Calculated properties

We ran MS2 on Li$_2$NbSe$_2$ [P-4m2] (P-4m2 order with 33% unlike pairs) and found that its near-Fermi-level density of states (DOS, window half-width ≈ 0.4 eV) is 0.784 states/eV per atom.